DFT results

Compound, Space group, System, Method, E_bind (single Al interstitial) [eV], Single-Al insertion potential [V], Relaxation volume Ω_rel of an interstitial aluminum atom [Å^3], Change in total magnetization of the cell upon insertion of one Al atom [Bohr magnetons]
alpha-trisilicon tetranitride, P31c, aluminum at an interstitial site, SCAN, -6.01, -2.00, 7.7, 1